{"formula": "orthorhombic rhodium silicide", "sg": "#62", "case": "P on Si's site near Si on Rh's site", "xc": "r²SCAN + defect scattering theory", "remark": "not checked against measurements; only the initial slope, as a whole at.% may add far less", "isotropic average of the dilute-limit defect resistivity per at.% [μΩ cm per at.%]": 221, "a-axis residual resistivity per atomic percent in the dilute limit [μΩ cm per at.%]": 501, "dilute-limit defect resistivity per at.% for current along b [μΩ cm per at.%]": 55.8, "out-of-plane (c-axis) residual resistivity per at.%, dilute limit [μΩ cm per at.%]": 106}
{"formula": "reaction SiH₂Cl₂* → SiHCl₂* + H* on Si-terminated TaSi₂(101̄2) precovered with 3.9 N(CH₃)₂ per nm²", "case": "slab area 1.53 × 10⁻¹⁴ cm² per cell", "xc": "r²SCAN+rVV10//rev-vdW-DF2", "remark": "not checked against measurements; an adsorbed state may be short-lived; it may split as it lands; the layer rearranges into a higher form than its reference, and a lower one may exist; the surface itself rearranges", "energy of reaction with all species adsorbed separately [eV]": -0.18}